Simulation summary

According to PET-MAD-S 1.6 (machine-learned potential), cubic niobium monosulfide (NbS) [No. 225] has an energy relative to the NiAs-type phase of 493.0 meV atom⁻¹.
At the LDA level, wurtzite CdSe [P63mc] (remark: doubtful: it includes the strain energy of another functional's geometry) shows an energy relative to the NiAs-type phase of -110.6 meV atom⁻¹.
According to MS2, orthorhombic tin telluride (SnTe) [No. 62] (remark: doubtful: it includes the strain energy of another functional's geometry) has an energy relative to the NiAs-type phase of -35.47 meV atom⁻¹.